{"compound": "Si(100)-(2×1), with one Cl on each dimer atom", "system": "etch step (*Ge)2(*GeCl)SiCl → the surface without it + SiCl2(g) (SiCl2 leaving, with its neighbour's Cl; Ge in place of three of the site's Si neighbours), 1.18 nm² cell", "method": "r2SCAN+rVV10", "remark": "this method missed its lab check on barriers; for the first to leave a perfect terrace", "activation energy Ea [eV]": 3.84, "reverse reaction barrier with the products still adsorbed [eV]": 0.09, "overall activation barrier including product desorption (maximum energy increase from any state to a subsequent one) [eV]": 4.34}
{"compound": "α-cristobalite SiO2(101) with 4.9 single silanols per nm²", "system": "reaction O-MoCl4* + BH3 → O-MoHCl3* + BH2Cl (ligand swap with a co-reactant; following O-H* + MoCl5 → O-MoCl4* + HCl; the grafted Mo is bonded to one O of the surface), 1.63 nm² cell", "method": "HSE06-D3(BJ)//r2SCAN+rVV10 with a CCSD(T) cluster correction", "remark": "not checked against measurements", "transition-state energy relative to the adsorbed state [eV]": 0.52, "energy of the transition state above the separated reactants [eV]": -0.41, "reverse activation barrier measured from the adsorbed final state [eV]": 0.48, "effective energy barrier including the desorption step (largest climb from any state to any later state) [eV]": 0.74}